| compound | symmetry | theory | volume [Å³ per atom] |
|---|---|---|---|
| Nb2N3 | P-4m2 | r²SCAN | 10.3 |
| LaBi2Te | Cmcm | r²SCAN+rVV10 | 33.6 |
| CaZnTi2O6 | P4_2/nmc | r²SCAN | 10.5 |
| K2CaTiO4 | I-4 | r²SCAN | 18.0 |
| BiCdO3 | R3 | vdW-DF3-opt2 | 14.6 |
| Li6MgTiN4 | P-43m | r²SCAN | 9.4 |
| Nd14Ti15O39S12 | Cmm2 | r²SCAN | 15.2 |
| Sr2PdH3 | Immm | r²SCAN | 16.9 |